Computed values

Crystal  Symmetry  Theory  Voigt-Reuss-Hill Poisson ratio ν_VRH  Longitudinal wave velocity of the polycrystalline aggregate [km/s]  v_t (polycrystal) [km/s]  Elastic Debye temperature θ_D [K]
cubic Au5Y  F-43m  DFT (r2SCAN)  0.413  3.288  1.265  158.8